First-principles data

Crystal; Symmetry; Case; Functional; Phonon frequency below which 50% of the heat is carried for a grain size of 100 nm [cm^-1]; Phonon frequency below which 90% of the heat is carried for a grain size of 100 nm [cm^-1]
monoclinic CaGeO3; C2/c; at a temperature of 300 K; r2SCAN; 89; 275
tetragonal PtGd2BaO5; P4/mbm; at a temperature of 300 K; r2SCAN; 80; 348
cubic IrPS; P213; at a temperature of 300 K; r2SCAN; 111; 176
monoclinic MnSrGe2O6; C2/c; at a temperature of 300 K; r2SCAN+U; 72; 231